zinc-blende CdTe (space group F-43m), Al on Cd's site
functional: DD-RSH-CAM + a hydrogenic model with r2SCAN's band mass
remark: spin-orbit coupling matters here, and is left out; this method missed its lab check
donor level (+/0) above Ev: 1.95 eV
donor ionization energy (+/0): 0.01 eV
measured: CdTe (F-43m): defect level below the conduction band = 0.014 eV (for Al, donor, Cd site), defect level below the conduction band = 0.014 eV (for Al, donor, substitutional)